LDA predicts that In substituting for Sn in NiAs-type SnCu in P63/mmc (6.25% In) has a density of states within about 0.4 eV of the Fermi level of 0.299 states/eV per atom. MVS gives CrCsTe2 in R3m a largest spin moment on one atom of 3.551 μB. SOGGA predicts that the (100) surface of NpOSe in P4/nmm (3.8 Å film) (remark: doubtful) has a work function of 4.72 eV. r2SCAN gives vanadium at the titanium position in GaIr2Ti in P4/mmm (substitution level 1/8) a density of states within about 0.4 eV of the Fermi level of 0.441 states/eV per atom, a spin polarisation near the Fermi level of 14.08 %, a net spin moment of the cell of 2.104 μB and a largest spin moment on one atom of 1.893 μB.